* the gas-phase dissociation V(OiPr) → V + OiPr: ωB97M-V//ωB97X-D3(BJ) (remark: not checked against measurements; a ground state's spin is unsure) bond dissociation energy (BDE) at 0 K 3.78 eV
* Si, Sb–B complex (Sb_Si–B_Si), q = 0, C3v: PBEsol at r2SCAN's lattice average B–Si bond length (3 bonds of the defect B, 64-site supercell, single k-point) 2.068 Å